{"compound": "amorphous phase of InGaZnO4 (270 K/ps quench)", "system": "In atom (with a share of the trapped electrons; neighbours O at 2.07, 2.09 and 2.21 Å; nearest metal Zn at 2.63 Å; 1.83 Å from the defect) at an O vacancy holding one H (charge -1; as H on metal; the missing O was bonded to 2 In, 1 Ga and 1 Zn; nearest metals Zn at 1.8 Å, In at 1.8 Å, Ga at 1.9 Å, In at 2.7 Å and Ga at 3.3 Å)", "method": "r2SCAN", "remark": "a learned potential made the glass; it may ionize in a larger cell; metals trap two of the electrons, and in HSE06 such forms are almost never as stable as charge +1; includes a lasting rearrangement of the glass", "sphere-projected s population difference for the same atom (defective minus defect-free)": 0.23}